Calculated properties

Q: What does BEEF-vdW give for orthorhombic Ba3ThSe7 [Imm2]?
A: The volume is 33 A^3/atom.

Task: estimate the HSEsol result for NaInO2 [R-3m].
Answer: volume 12 A^3/atom